Compound & Symmetry & lab value & Theory & E_f [eV per atom] \\
\hline
potassium hexachloromolybdate(IV) (K₂MoCl₆) & I4/mmm, #139 & K2MoCl6 (Fm-3m): formation enthalpy -1475 kJ/mol (single crystal, 298 K) & r²SCAN+U & -1.66 \\
Mg₃FeGe₂ & Cmmm, #65 & - & DFT-PBE & -0.04 \\
La₂Te₂S & Ibam, #72 & - & DFT-PBE & -1.76 \\
silver hexathiohypodiphosphate (Ag₂PS₃) & P312, #149 & - & r²SCAN+rVV10 & -0.20 \\
TlMn₂AuTe₄ & Imma, #74 & - & r²SCAN+rVV10 & -0.29 \\
FeAlF5 & C2/c & - & r²SCAN+U & -3.29 \\
NaAlTe₂ & I-42d, #122 & - & r²SCAN+rVV10 & -0.80 \\
Ba2CaWH6 & Fm-3m & - & DFT-r2SCAN & -0.29 \\